Calculated properties

1. single Bi atom on free-standing monolayer 1H-TaS2 with one S of the top layer substituted by O, adatom arriving from the upper side, at its relaxed position: rev-vdW-DF2 Bi Bader charge 1.13 e, Hirshfeld spin moment of Bi 0.00 μ_B, total spin magnetic moment 0 μ_B, distance of closest approach between Bi and O atoms 2.25 Å, distance of closest approach between Bi and S atoms 2.65 Å, distance of closest approach between Bi and Ta atoms 3.00 Å
2. extra Bi atom in organosilicate glass (SiCOH) with CH2 as a quarter of its bridges, charge -1 e, most stable site in each amorphous cell, cell-averaged: r2SCAN (remark: the glass is a bond-switching model) Bi Bader charge 0.12 e, total spin magnetic moment 0 μ_B